CCSD(T)//ωB97X-D3(BJ) run on gas-phase dissociative electron attachment e⁻ + Mg(EtCp)(NH2) → Mg(EtCp) + NH2⁻ (remark: not checked against measurements) finished: thermochemical threshold energy at 0 K = 2.88 eV
rev-vdW-DF2 run on monoclinic ZrO2(-111) hydroxylated to 4.5 bridging OH nm⁻², ordered monolayer of the aminosilane C10H17NSi (O-H* + R-SiMe2(NMe2) → O-SiMe2R* + HNMe2, R = phenyl), 2.25 molecules per nm², 1 per cell (remark: not checked against measurements) finished: reaction energy per molecule (from the uncoated surface and the gas, negative if favourable) = -1.19 eV, reaction energy per area (from the uncoated surface and the gas, negative if favourable) = -2.7 eV/nm²
r²SCAN run on Mn_Ni substitutional defect at the Σ5 (310)[001] symmetric tilt GB in NiSi2 (fluorite), most stable site, one solute atom per 0.92 nm² finished: shortest Mn-Si distance from the solute = 2.27 Å, Bader charge of the Mn solute = -0.44 e, Hirshfeld magnetic moment of the Mn solute = 0.00 μB, Voronoi volume of the Mn solute = 10.6 Å³
PBEsol on r2SCAN geometries run on interstitially incorporated Hf in amorphous NbN, relaxed from the largest voids, mean over sites (remark: not checked against measurements; a learned potential made the glass) finished: solution energy (against bulk Hf) = -1.80 eV
GGA-PBEsol run on rhombohedral lanthanum aluminum oxide, F_i defect, in the lowest form on its migration path (remark: rough, as the host's stress is far from linear; depends on the cell's size; a rival form or path lies close; not checked against measurements) finished: lowest principal value of the elastic dipole (positive if it expands the crystal) (charge +1, Fermi level at the valence band top) = 7.2 eV, middle principal value of the elastic dipole (positive if it expands the crystal) (charge +1, Fermi level at the valence band top) = 16.5 eV, highest principal value of the elastic dipole (positive if it expands the crystal) (charge +1, Fermi level at the valence band top) = 26.5 eV
r2SCAN+rVV10 run on zinc blende Al0.75Sc0.25N with compensating cation and N vacancies on 2.08% and 2.08% of their respective sites, stress-free, one quasi-random Al35Sc12N47 cell finished: volume per cation site = 22.65 Å³
r²SCAN run on amorphous In-Ga-Zn oxide (In:Ga:Zn = 2:1:1), O atom (bonded to 3 In and 1 Ga; 2.92 Å from the defect) at two interstitial H from a split H2 (charge 0; as one H on metal and a hydroxyl; the metals nearest to either H are In at 1.7 Å, Zn at 2.5 Å, Ga at 2.6 Å, In at 2.6 Å and Ga at 3.0 Å) (remark: not checked against measurements; a learned potential made the glass; the structure isn't a minimum in HSE06; with the core hole its sign may differ) finished: initial-state O 1s binding-energy shift (relative to its element's mean in the defect-free film) = 0.00 eV, initial-state O 1s binding-energy shift (relative to the same atom without the defect) = -0.22 eV
PBEsol ΔSCF on r2SCAN geometries run on diamond-cubic germanium, (C_Ge + In_Ge) complex, at the measured lattice, charge -1, atom: Ge with 1 C at 2.05 Å and 3 Ge at 2.48 to 2.51 Å, 2.1 Å from the defect (remark: such values missed their lab check; one k-point can split like atoms by about 0.3 eV) finished: core-level Ge 2p binding-energy shift (relative to the perfect crystal) = 0.09 eV
rev-vdW-DF2 run on interstitial fluorine just below the silicon-terminated (110) surface of Mo3Si, the most weakly bound atom of an adsorbed layer of 10.3 F atoms/nm² (7 per cell), with the others left on the surface, most stable site up to 2.15 Å deep (remark: this method missed its lab check on pure metals; reference state: metastable, as a structure with another adatom moved lies lower) finished: energy relative to F on the surface = 4.81 eV
binary-encounter-Bethe (BEB) theory on G0W0 levels//ωB97X-D3(BJ) run on gaseous TiF2(NH3), name: amminedifluorotitanium (remark: not checked against measurements) finished: electron-impact ionization rate coefficient (Maxwellian electrons, kT = 2 eV) = 6.8e-16 m³/s, electron-impact ionization rate coefficient (Maxwellian electrons, kT = 3 eV) = 3.2e-15 m³/s, electron-impact ionization rate coefficient (Maxwellian electrons, kT = 5 eV) = 1.5e-14 m³/s, electron-impact ionization rate coefficient (Maxwellian electrons, kT = 10 eV) = 6.5e-14 m³/s
r2SCAN+rVV10 run on isolated slab with 8 metal-atom layers built from bulk non-polar Pbcn HfO2 in the (011) orientation, indexed on a 4.9 × 5.7 × 5.2 Å cell, with 2 H2O taken up on each face per 38 Å² cell (remark: not checked against measurements) finished: surface stress along the cell's 4.90 Å edge (positive if tensile) = -0.85 N/m, surface stress perpendicular to the cell's 4.90 Å edge (positive if tensile) = -0.06 N/m, magnitude of the shear surface stress along the cell's 4.90 Å edge = 0.00 N/m
PBE0-D3(BJ)/SMD//B3LYP-D4 run on reaction of HF with In(OH)2(H2O)–AsH2 (model compound for InAs) that cleaves the In–As linkage in aqueous solution, 3 further explicit waters, etchant at 1 mol/L, a path on which the metal first binds the new group (remark: this method missed its lab check; in ωB97M-V/SMD it lies below a neighboring minimum, so is no barrier from that side; includes the metal's uptake of water; the metal may hold too few waters) finished: Gibbs energy of the third transition state relative to the separated reactants (In-As breaks, 25 °C) = 29.0 kJ/mol